r2SCAN meta-GGA gives a pair made of the molybdenum vacancy and a rhenium atom occupying a molybdenum lattice site in 2H-MoS2 [P63/mmc] (2H polytype, at the measured lattice, charge -1, atom: S with 2 Mo at 2.34 to 2.38 Å, 2.5 Å from the defect) a ground-state partial charge on sulfur from Bader analysis of -0.59 e and a Bader charge difference Δq of S (defective minus pristine crystal) of 0.03 e.